Calculated properties

When rhombohedral SnYLaSe (R3m) is calculated with r2SCAN meta-GGA, the calculated density is 5.911 g cm⁻³, the avg. NN distance r$_{NN}$ is 3.069 Å, the lattice parameter a is 4.386 Å, the lattice constant c is 21.53 Å and the avg. NN distance at the Sn site (6 neighbors) is 3.120 Å. When rhombohedral BrNa2O6Sc (R-3, #148) is calculated with HSE06 hybrid DFT, the calculated density is 4.117 g cm⁻³, the avg. NN distance r$_{NN}$ is 1.907 Å, the lattice parameter a is 5.349 Å, the lattice constant c is 13.03 Å and the avg. NN distance at the Br site (6 neighbors) is 1.755 Å. We ran r2SCAN meta-GGA on cubic PdBaO$_3$ (Pm$\bar{3}$m) and found that its calculated density is 7.279 g cm⁻³, its avg. NN distance r$_{NN}$ is 2.194 Å, its lattice parameter a is 4.053 Å and its closest interatomic contact involving palladium is 2.026 Å. We ran r2SCAN meta-GGA on rhombohedral Hg$_4$BeS$_3$Te$_2$ (R3m) and found that its calculated density is 7.127 g cm⁻³, its avg. NN distance r$_{NN}$ is 2.519 Å, its lattice parameter a is 4.228 Å, its lattice constant c is 52.51 Å and its avg. NN distance at the Be site (4 neighbors) is 2.516 Å. We ran r2SCAN meta-GGA on tetragonal AgLiPdY$_3$ (I4/mmm) and found that its calculated density is 5.796 g cm⁻³, its avg. NN distance r$_{NN}$ is 3.078 Å, its lattice parameter a is 5.073 Å, its lattice constant c is 21.73 Å, its Ag–neighbour distance averaged over the 8 closest atoms is 3.156 Å and its Li–neighbour distance averaged over the 8 closest atoms is 3.155 Å. We ran r2SCAN meta-GGA on orthorhombic RhCu$_3$Sc$_2$Si$_4$ (C222) and found that its calculated density is 5.574 g cm⁻³, its avg. NN distance r$_{NN}$ is 2.441 Å, its lattice parameter a is 5.426 Å, its b is 10.01 Å, its lattice constant c is 5.438 Å and its Rh–neighbour distance averaged over the 4 closest atoms is 2.346 Å. When Ru3ZnGa2 (P4/mmm) is calculated with r2SCAN meta-GGA, the calculated density is 10.44 g cm⁻³, the avg. NN distance r$_{NN}$ is 2.581 Å, the lattice parameter a is 2.996 Å, the lattice constant c is 9.000 Å and the avg. NN distance at the Ru site (8 neighbors) is 2.596 Å. When tetragonal Ti$_4$ZrC$_5$ (I4/m) is calculated with r2SCAN meta-GGA, the calculated density is 5.285 g cm⁻³, the avg. NN distance r$_{NN}$ is 2.155 Å, the lattice parameter a is 6.976 Å, the lattice constant c is 4.425 Å and the avg. NN distance at the Zr site (6 neighbors) is 2.247 Å. When hexagonal InV$_3$C$_2$ (P6$_3$/mmc) is calculated with r2SCAN meta-GGA, the calculated density is 6.865 g cm⁻³, the avg. NN distance r$_{NN}$ is 2.166 Å, the lattice parameter a is 2.977 Å, the lattice constant c is 18.38 Å and the avg. NN distance at the In site (12 neighbors) is 2.947 Å. We ran r2SCAN meta-GGA on cubic SnGe$_5$N$_8$ (F$\bar{4}$3m) (biaxial ε$_∥$ = -1.6%, (001) plane) and found that its calculated density is 6.836 g cm⁻³, its avg. NN distance r$_{NN}$ is 1.946 Å, its shortest Sn nearest-neighbour distance is 2.007 Å, its first-shell Sn bond distance (max.) is 2.007 Å and its relative change in the (001) interplanar spacing is 1.613 %. We ran r2SCAN meta-GGA on monoclinic YLi$_2$SbSe$_4$ (P2/m) and found that its calculated density is 4.823 g cm⁻³, its avg. NN distance r$_{NN}$ is 2.842 Å, its lattice parameter a is 6.915 Å, its b is 4.052 Å, its lattice constant c is 7.064 Å and its β (conventional cell) is 110.0 deg. When Cd3Sn2SeTe4 (I4mm) is calculated with r2SCAN meta-GGA, the calculated density is 6.711 g cm⁻³, the avg. NN distance r$_{NN}$ is 2.936 Å, the lattice parameter a is 4.363 Å, the lattice constant c is 30.27 Å and the avg. NN distance at the Cd site (6 neighbors) is 3.046 Å. In the lab, unstrained W (β (A15), Pm-3n) shows a density of 19 g/cm³. We ran r2SCAN meta-GGA on beta-W (biaxial ε$_∥$ = +2.4%, (110) plane) and found that its calculated density is 18.42 g cm⁻³, its avg. NN distance r$_{NN}$ is 2.607 Å, its shortest W nearest-neighbour distance is 2.531 Å, its first-shell W bond distance (max.) is 3.173 Å and its relative change in the (110) interplanar spacing is -1.992 %. We ran r2SCAN meta-GGA on NbHfC (P3m1) and found that its calculated density is 10.41 g cm⁻³, its avg. NN distance r$_{NN}$ is 2.231 Å, its lattice parameter a is 3.190 Å, its lattice constant c is 5.128 Å and its avg. NN distance at the Hf site (3 neighbors) is 2.276 Å. We ran HSE06 hybrid DFT on rhombohedral Cd$_2$Mg$_2$NaP$_3$ (R$\bar{3}$m) and found that its calculated density is 3.636 g cm⁻³, its avg. NN distance r$_{NN}$ is 2.624 Å, its lattice parameter a is 4.305 Å, its lattice constant c is 33.25 Å and its avg. NN distance at the Na site (12 neighbors) is 3.280 Å. When rhombohedral BaSbO$_3$ (R$\bar{3}$) is calculated with HSE06 hybrid DFT, the calculated density is 6.721 g cm⁻³, the avg. NN distance r$_{NN}$ is 2.189 Å, the lattice parameter a is 5.997 Å, the lattice constant c is 14.62 Å and the avg. NN distance at the Sb site (6 neighbors) is 2.125 Å. When monoclinic Sr$_3$PN (Cm) is calculated with HSE06 hybrid DFT, the calculated density is 3.706 g cm⁻³, the avg. NN distance r$_{NN}$ is 2.675 Å, the lattice parameter a is 16.66 Å, the b is 4.330 Å, the lattice constant c is 11.48 Å and the β (conventional cell) is 90.98 deg. We ran r2SCAN meta-GGA on orthorhombic Y$_2$B$_3$C (Imm2) and found that its calculated density is 5.420 g cm⁻³, its avg. NN distance r$_{NN}$ is 2.088 Å, its lattice parameter a is 3.167 Å, its b is 7.840 Å, its lattice constant c is 5.484 Å and its B–neighbour distance averaged over the 3 closest atoms is 1.835 Å. When rhombohedral Ga$_2$RaH$_6$ (R3m) is calculated with r2SCAN meta-GGA, the calculated density is 3.873 g cm⁻³, the avg. NN distance r$_{NN}$ is 1.767 Å, the lattice parameter a is 5.426 Å, the lattice constant c is 18.74 Å and the avg. NN distance at the Ga site (3 neighbors) is 1.584 Å. When monoclinic Sn$_2$Ge$_2$STe$_2$Se (Pm) is calculated with r²SCAN+rVV10, the calculated density is 5.646 g cm⁻³, the avg. NN distance r$_{NN}$ is 2.652 Å, the lattice parameter a is 4.714 Å, the b is 4.062 Å, the lattice constant c is 11.50 Å and the β (conventional cell) is 90.76 deg. We ran r2SCAN meta-GGA on trigonal Ti$_5$HfC$_6$ (P$\bar{3}$m1) and found that its calculated density is 6.433 g cm⁻³, its avg. NN distance r$_{NN}$ is 2.186 Å, its lattice parameter a is 3.103 Å, its lattice constant c is 15.16 Å and its avg. NN distance at the Hf site (6 neighbors) is 2.259 Å. We ran r²SCAN+D3(BJ) on rhombohedral GaKSSe (R3m) and found that its calculated density is 4.079 g cm⁻³, its avg. NN distance r$_{NN}$ is 2.703 Å, its lattice parameter a is 3.739 Å, its lattice constant c is 44.35 Å and its avg. NN distance at the K site (4 neighbors) is 3.170 Å. When tetragonal Co$_2$ZrCa (P4/mmm) is calculated with r2SCAN meta-GGA, the calculated density is 5.734 g cm⁻³, the avg. NN distance r$_{NN}$ is 2.784 Å, the lattice parameter a is 3.255 Å, the lattice constant c is 6.812 Å and the avg. NN distance at the Co site (13 neighbors) is 2.985 Å. When KInO2 (Pna21) is calculated with r2SCAN meta-GGA, the calculated density is 4.360 g cm⁻³, the avg. NN distance r$_{NN}$ is 2.202 Å, the lattice parameter a is 5.646 Å, the b is 8.931 Å, the lattice constant c is 5.616 Å and the avg. NN distance at the In site (4 neighbors) is 2.064 Å.